First-principles data

At the HSE06 level, tetragonal CaZnGa2Al (space group I-4m2, tetragonal) shows a formation enthalpy of -0.39 eV atom⁻¹. According to r2SCAN, monoclinic YBS3 (space group C2/m, monoclinic) (+2.25% biaxial strain in the (001) plane) has an E(ε) − E(0) of 7.930 meV/atom and an average in-plane stress (σ_xx + σ_yy)/2 (tensile > 0) of 3.074 GPa. According to HISS, orthorhombic MnOs2Al3 (space group Cmmm, orthorhombic) has a cell volume per atom of 13.7 A^3/atom. At the optPBE-vdW level, rhombohedral SrCa2TeO6 (space group R-3, rhombohedral) shows an electron band mass of 0.54 m_e.